Simulation summary

clean (0001) surface of ruthenium, C atom (bonded to 3 H and C; one of 8 alike) of intact adsorbed Hf(OiPr)4, coverage 0.63 per nm² / PBEsol ΔSCF on r2SCAN+rVV10 geometries (remark: not checked against measurements) / core-level C 1s binding-energy shift (relative to C bonded to 3 H and C in gaseous Hf(OiPr)4, after adding the adsorbate-free surface's work function): -0.63 eV
amorphous SiO2 with 4.1 OH per nm², C atom (in C12H33HfN4; bonded to 3 H and N; C-N 1.48 Å) of reacted Hf(NEtMe)4 (turned into C12H33HfN4 (with H from the slab, on O)), coverage 0.69 per nm² / PBEsol ΔSCF on r2SCAN+rVV10 geometries (remark: not checked against measurements; one small patch, and a learned potential made the glass; the surface is metastable, as it has a lower form; other products may be lower) / C 1s binding-energy shift relative to gas-phase Hf(NEtMe)4 (C bonded to 3 H and N), averaged over 4 atoms of this kind: -0.21 eV
OH-terminated m-HfO$_2$(-111) (terminal OH: 2.3 nm⁻², bridging OH: 2.3 nm⁻²), C atom (bonded to H, 2 C and Ru; one of 4 alike) of intact adsorbed tricarbonyl(1,3-cyclohexadiene)ruthenium, coverage 0.76 per nm² / PBEsol ΔSCF on r2SCAN+rVV10 geometries (remark: not checked against measurements) / core-level C 1s binding-energy shift (relative to C bonded to H, 2 C and Ru in gaseous Ru(chd)(CO)3, a mean over 4 such atoms): -0.59 eV
cubic C (space group No. 227), (S$_\text{C}$–Mg$_\text{C}$) defect complex, charge -2, atom: C with 2 C at 1.42 Å, 1 Mg at 1.81 Å and 1 S at 1.83 Å, 1.8 Å from the defect / HSE06 ΔSCF on r2SCAN geometries (remark: such values missed their lab check; one k-point can split like atoms by about 0.3 eV) / C 1s BE shift vs. pristine crystal: -6.42 eV
bare Ir(111), C atom (in CO; bonded to O, and to Ir of the surface; one of 2 alike) of reacted dicobalt hexacarbonyl tert-butylacetylene (split into C10H9Co2O4 (on Ir), 2 × CO (on Ir) and H (on Ir)), coverage 0.63 per nm² / RPBE ΔSCF on r2SCAN+rVV10 geometries (remark: not checked against measurements; other products may be lower) / core-level C 1s binding-energy shift (relative to C bonded to O and Co in gaseous CCTBA, a mean over 6 such atoms, after adding the adsorbate-free surface's work function): -1.45 eV
OH-terminated amorphous InGaZnO$_4$ (6.9 OH nm⁻²), C atom (in C2H6GaO; bonded to 3 H and C) of the adsorbed product of the step O-GaEt2* + H2O → O-GaEt(OH)* + C2H6 (earlier: GaEt3 binds at O-H and loses Et as C2H6), coverage 0.86 per nm² / HSE06 ΔSCF on r2SCAN+rVV10 geometries (remark: not checked against measurements; one small patch, and a learned potential made the glass; the surface is metastable, as it has a lower form; the product may have lower forms) / ΔBE(C 1s) vs. C bonded to 3 H and C in GaEt3(g): -0.74 eV
amorphous Al2O3 with 7.2 OH per nm², C atom (in C16H41HfN4; bonded to 2 H, N and C; C-N 1.47 Å, C-C 1.53 Å) of reacted Hf(NEt2)4 (turned into C16H41HfN4 (with H from the slab, on O)), coverage 0.45 per nm² / PBEsol ΔSCF on r2SCAN+rVV10 geometries (remark: not checked against measurements; one small patch, and a learned potential made the glass; the surface is metastable, as it has a lower form; other products may be lower) / core-level C 1s binding-energy shift (relative to C bonded to 2 H, N and C in gaseous Hf(NEt2)4, a mean over 8 such atoms): -0.61 eV
H/Ge(100)-(2×1) (1 ML, one H per dimer atom), C atom (in C2H6Ga; bonded to 3 H and Ga; one of 2 alike) of the adsorbed product of the step Ge-H* + GaMe3 → Ge-GaMe2* + CH4, coverage 0.78 per nm² / r2SCAN ΔSCF on r2SCAN+rVV10 geometries (remark: not checked against measurements; the product may have lower forms) / C 1s core-level shift relative to C bonded to 3 H and Ga in gas-phase GaMe3: -1.17 eV / initial-state effect on the C 1s BE shift relative to the C atom bonded to 3 H and Ga in GaMe3 vapor: 0.62 eV / final-state (screening) contribution to the C 1s core-level shift relative to C bonded to 3 H and Ga in gaseous GaMe3: -1.79 eV